First-principles data

Crystal  Case  Method  Remark  Thermochemical threshold E$_{th}$(0 K) [eV]
the gas-phase ion-pair formation e⁻ + GeCl(NH2) → Ge(NH2)⁺ + Cl⁻ + e⁻  -  PBE0-D3(BJ)//ωB97X-D3(BJ)  not checked against measurements  7.54
gas-phase ion-pair formation e⁻ + PhNHMe → C7H8N⁺ (SMILES C[N]c1ccccc1) + H⁻ + e⁻  parent molecule: N-methylaniline  PBE0-D3(BJ)//ωB97X-D3(BJ)  not checked against measurements  10.73
electron-induced dipolar dissociation of gaseous SnBr$_{3}$I into Br⁻ and SnBr$_{2}$I⁺  -  PBE0-D3(BJ)//ωB97X-D3(BJ)  not checked against measurements  7.68
gas-phase electron-impact dissociative ionization ScH$_{2}$ + e⁻ → H⁺ + ScH + 2e⁻  -  B2GP-PLYP-D3(BJ)//ωB97X-D3(BJ)  not checked against measurements; a ground state's spin is unsure  16.30
the gas-phase ion-pair formation e⁻ + AuBr → Au⁺ + Br⁻ + e⁻  -  B2GP-PLYP-D3(BJ)//ωB97X-D3(BJ)  not checked against measurements  8.55
O-atom loss on electron ionization of gaseous GeOCl$_{2}$ (products: GeCl$_{2}$⁺ + O + 2 e⁻)  -  PBE0-D3(BJ)//ωB97X-D3(BJ)  not checked against measurements  13.21
CBrI⁻ + H dissociation channel of electron attachment to an isolated CHBrI molecule  -  r²SCAN-D4//ωB97X-D3(BJ)  not checked against measurements  1.61
gas-phase dissociative electron attachment e⁻ + Hdmpd → (CH3)2CCHCCH2⁻ + CH3  parent molecule: 2,4-dimethyl-1,3-pentadiene  B2GP-PLYP-D3(BJ)//ωB97X-D3(BJ)  not checked against measurements  3.10
O-atom loss on electron ionization of gaseous SnOCl (products: SnCl⁺ + O + 2 e⁻)  -  ωB97M-V//ωB97X-D3(BJ)  not checked against measurements  10.53
dissociative attachment of a free electron to an isolated CS molecule producing C and S⁻  -  B2GP-PLYP-D3(BJ)//ωB97X-D3(BJ)  not checked against measurements  5.16
polar dissociation of an isolated SO(OH)$_{2}$ molecule to SO(OH)⁺ and OH⁻ by electron impact  parent molecule: sulfurous acid  B2GP-PLYP-D3(BJ)//ωB97X-D3(BJ)  not checked against measurements  10.07
gas-phase dissociative electron attachment e⁻ + Ge(NHMe)4 → Ge(NHMe)3⁻ + NHMe  -  ωB97M-V//ωB97X-D3(BJ)  not checked against measurements  1.76
the gas-phase ion-pair formation e⁻ + RuH(PF3)2 → Ru(PF3)2⁺ + H⁻ + e⁻  -  ωB97M-V//ωB97X-D3(BJ)  not checked against measurements  9.15
gas-phase dissociative ionization e⁻ + SnMe3(CH2Ph) → SnMe3⁺ + CH2Ph + 2 e⁻  -  B2GP-PLYP-D3(BJ)//ωB97X-D3(BJ)  not checked against measurements; spin-contaminated  8.99
SiHBrI⁻ + F dissociation channel of electron attachment to an isolated SiHFBrI molecule  -  B2GP-PLYP-D3(BJ)//ωB97X-D3(BJ)  not checked against measurements  3.74
electron ionization of gaseous ZrF$_{4}$(NH$_{3}$) with neutral loss of ZrF$_{4}$ to leave NH$_{3}$⁺ and 2 free electrons  -  r²SCAN-D4//ωB97X-D3(BJ)  not checked against measurements  10.87